Simulation summary

orthorhombic IrCrSi (Pnma, No. 62)
functional: r2SCAN
net magnetic moment μ: 0.0 μB per atom